DFT results

Zr₃Si₂ (space group P4/mbm); r²SCAN; bulk elastic modulus 138 GPa
Zr₂₆K₁₁N₃₉ (space group P1̄); r²SCAN; modulus of rigidity 66 GPa; tensile modulus 167 GPa
Ga₃InSb₄ (space group P4̄3m); r2SCAN+rVV10; net magnetic moment μ 0.00 μB per atom
Ga₇Zn₁₈Mg₈Li₇O₄₀ (space group P1); r²SCAN; cell volume per atom 11.5 Å3/atom
V₃FeN₄ (space group P6₃/mmc); r²SCAN; ρ 6.47 g/cm³; energy relative to competing phases 47 meV/atom; cohesive energy per atom 5.74 eV/atom; DOS at the Fermi level 0.24 per eV per atom
TaSr₃F₁₁ (space group Cmce); r2SCAN+rVV10; ΔEf -4.01 eV/atom
V₂Cr₂Al₂O₉ (space group P3̄c1); HSE06; largest atom-resolved magnetic moment 2.43 μB; saturation magnetization 0.00 T; ferromagnetic stabilization energy relative to the lowest competing magnetic order -36 meV per magnetic atom
Y11GeW12O48 (space group P1); r2SCAN+U; ΔEf -2.81 eV/atom
Nb₅O₄ (space group I4/m); PBEsol; cell volume per atom 11.5 Å3/atom
CrKP (space group P4/nmm), compare: mixture; PBEsol; PBEsol equilibrium volume 26.92 Å3/atom; PBEsol formation energy -0.338 eV/atom; PBEsol max. site moment 1.79 μB
Ti₁₂Li₈B₃₂Br (space group R3̄m); r²SCAN; ΔEf -0.89 eV/atom
Zn₂Au₄Pt₂Ba₃Cs (space group P3̄m1); a learned potential, on a structure that the potential relaxed and DFT didn't; volume of the MLFF-optimized structure without DFT optimization 27.49 Å3/atom; MLFF formation energy E_form of the MLFF-optimised structure without DFT re-optimisation -0.478 eV/atom; energy relative to competing phases from a machine-learning potential, on a geometry optimized with the potential but not with DFT 128 meV/atom
RbAgUS3 (space group Cmcm); r2SCAN+rVV10 (remark: the magnetic order is undecided); largest atom-resolved magnetic moment 1.94 μB; saturation magnetization 0.15 T
Nb₂NaKTe₄ (0001) surface (space group P3̄m1); r2SCAN+rVV10; γ_surf 0.59 J/m²
AlMgBaLiSiN₄ (120) surface (space group P4₂); r2SCAN+rVV10 (remark: may be polar); γ_surf 1.27 J/m²
Ni₇Ti₂ (space group P3̄1m); r²SCAN; average energy of a set of vacancies 1.44 eV